1. WS₂, primary S recoil, 2H phase, CN = 3 (W), 150-atom supercell, T = 0 K, r2SCAN+rVV10 lattice parameters, v₀ ∥ [-1 0.24 0.76 0.03], 38° from a bond axis, miss distance 0.9 Å to the S atom 3.0 Å ahead, single MD trajectory, 20.6 eV PKA: r2SCAN molecular dynamics ΔE_pot at 443.43 fs (relative to the pristine crystal) 11.69 eV
2. Si₂N₂O, primary N recoil, sinoite structure with c < b < a, coordination 3 Si, 200-atom supercell at 0 K, recoil ≈3° away from [001], 63° from the nearest bond vector, path missing the N atom 4.8 Å ahead by 0.2 Å, one trajectory with a 61.6 eV recoil: r2SCAN molecular dynamics ΔE_pot at 293.65 fs (relative to the pristine crystal) 32.17 eV, ΔE_pot at 437.34 fs (relative to the pristine crystal) 23.66 eV